First-principles data

crystal & space group & system & expt. & theory & remark & result \\
\hline
CsEr$_{2}$Ag$_{3}$Te$_{5}$ & Cmcm, #63 & at T = 300 K & - & r2SCAN+rVV10 & - & intragrain lattice thermal conductivity along a for a grain size of 100 nm 0.72 W m⁻¹ K⁻¹; b-axis κ$_{ph}$ within one 100 nm crystallite 0.43 W m⁻¹ K⁻¹; phonon thermal conductivity in the c direction inside one 100 nm grain 0.54 W m⁻¹ K⁻¹ \\
C6H10EuN3O11P2 & C2/c, #15 & - & - & r2SCAN+rVV10 & - & rms displacement u$_{rms}$ of P along [100] at T = 298 K 0.112 angstrom; rms vibrational amplitude of P in the b direction at 298 K 0.116 angstrom; rms vibrational amplitude of phosphorus in the c direction at 298 K 0.099 angstrom; rms displacement u$_{rms}$ of O along [100] at T = 298 K 0.150 angstrom; rms vibrational amplitude of O in the b direction at 298 K 0.155 angstrom; rms vibrational amplitude of oxygen in the c direction at 298 K 0.168 angstrom \\
C2H4AgN5O5 & Cc, #9 & - & - & r2SCAN+rVV10 and r2SCAN & - & 44 component of the elastic stiffness tensor in Voigt notation 6.9 GPa; 55 component of the elastic stiffness tensor in Voigt notation 11.3 GPa; 66 component of the elastic stiffness tensor in Voigt notation 7.2 GPa; 15 component of the elastic stiffness tensor in Voigt notation -6.1 GPa; 25 component of the elastic stiffness tensor in Voigt notation -0.7 GPa; 35 component of the elastic stiffness tensor in Voigt notation -0.6 GPa \\
Sr2ZnAs2 & Cmc21 & - & - & r2SCAN+rVV10 and r2SCAN & - & electron–LO-phonon coupling constant α$_{e}$ 0.459; electron polaron binding energy E$_{p}$ 11 meV; electron polaron mass 0.16 m_e; Fröhlich coupling constant α for holes 0.796; polaron binding energy for holes 18 meV; hole effective mass including the polaron correction 0.38 m_e \\
AgNb(PO$_{4}$)$_{2}$ & C2/m, #12 & hole carriers & - & r2SCAN+SOC & The holes are so heavy that they may hop rather than move in bands, which the calculation assumes & thermopower at 300 K for a doping level of 1e+18 cm⁻³ 780 μV/K; thermopower at 300 K for a doping level of 1e+19 cm⁻³ 582 μV/K; thermopower at 300 K for a doping level of 1e+20 cm⁻³ 383 μV/K; thermopower at 300 K for a doping level of 1e+21 cm⁻³ 185 μV/K \\
Ba3P4O13 & P-1 & holes & - & r2SCAN+SOC & The holes are so heavy that they may hop rather than move in bands, which the calculation assumes & thermopower at 600 K for a doping level of 1e+18 cm⁻³ 775 μV/K; thermopower at 600 K for a doping level of 1e+19 cm⁻³ 577 μV/K; thermopower at 600 K for a doping level of 1e+20 cm⁻³ 378 μV/K; thermopower at 600 K for a doping level of 1e+21 cm⁻³ 180 μV/K \\
Pb2Cu(OH)4Cl2 & P4mm & - & - & r2SCAN+rVV10 and HSE06 & - & 11 component of the elastic stiffness tensor in Voigt notation 93.5 GPa; 12 component of the elastic stiffness tensor in Voigt notation 26.5 GPa; 13 component of the elastic stiffness tensor in Voigt notation 22.2 GPa; 33 component of the elastic stiffness tensor in Voigt notation 53.8 GPa; 44 component of the elastic stiffness tensor in Voigt notation 11.2 GPa; 66 component of the elastic stiffness tensor in Voigt notation 18.1 GPa \\
Pb2AuI7 & P-1 & - & - & r2SCAN+rVV10 & - & ΔH$_{f}$ -0.5 eV/atom \\
MgInSb & Pnma, #62 & - & - & r2SCAN and r2SCAN+rVV10 & - & ω$_{LO}$,max 240 cm⁻¹ \\
La3MnAlS7 & P63 & at 600 K & - & r2SCAN & - & median mean free path of heat carriers 27 nm; thermal-conductivity-weighted median phonon group velocity 2.5 km s⁻¹; κ-weighted median phonon relaxation time 6.7 ps \\
ordered BaTe$_{0.5}$Se$_{0.5}$ & R-3m, #166 & mobile electrons & - & HSE06+SOC & - & (PF/τ)_max (300 K) 10 ×10¹⁰ W/(m K² s); (PF/τ)_max (600 K) 28 ×10¹⁰ W/(m K² s); (PF/τ)_max (900 K) 51 ×10¹⁰ W/(m K² s) \\
TlFe$_{2}$S$_{3}$ & P2$_{1}$/m, #11 & - & TlFe2S3 (picotpaulite): density 5.23 g/cm³ & r2SCAN & - & distance to the convex hull 0.0 meV/atom; density 4.94 g cm⁻³; energy of formation including the spin-orbit interaction -0.562 eV/atom \\